Compound & Space group & System & Functional & Remark & Result \\
\hline
monoclinic CdZnW2O8 & P2 & ε_[100] = -1.2%, uniaxial & PBEsol & - & longest distance from Zn to its first shell of neighbours 2.292 Å; mean transverse strain 0.426 % \\
monoclinic Nb2As3 & C2/m & - & SevenNet-l3i5 (machine-learned potential) & - & volume 19.2 Å³/atom \\
monoclinic Ta3VO10 & Pm & ε_[100] = +2%, uniaxial & r2SCAN & - & lattice constant a 3.974 Å; lattice constant b 3.784 Å; lattice constant c 12.64 Å; density 6.587 g/cm³; mean distance to the nearest neighbour 1.834 Å; shortest distance from V to its first shell of neighbours 1.599 Å \\
rhombohedral Cd2SnGeO6 & R3 & lattice fixed to that of Zn2SnGeO6 & PBE & - & lowest optical phonon at the zone centre (negative if imaginary) 79.89 cm⁻¹; mean electronic relative permittivity 4.752; long-wavelength refractive index (mean over directions) 2.180 \\
monoclinic SnGe3O4 & Pm & - & rev-vdW-DF2 & - & volume 16.7 Å³/atom \\
CuO & - & sheet & LDA & - & lowest optical phonon at the zone centre (negative if imaginary) 54.70 cm⁻¹ \\
trigonal B3NPAs & P3m1 & - & LDA & doubtful: it includes the strain energy of another functional's geometry & formation energy -0.13 eV/atom \\
cubic cesium lead trifluoride & Pm-3m & ε_[111] = +1%, uniaxial & mBJ & - & calculated band gap 3.55 eV \\